Compound, Symmetry, Theory, Magnetic moment [μB per atom]
TlSc3Sb2Te2, R-3m, DFT-r2SCAN, 0.00
K2B4N5H, P21/c, DFT-r2SCAN, 0.00
Ir3LuGe2, Imma, DFT (LDA), 0.00
ReAuN2, P-6m2, DFT-r2SCAN, 0.00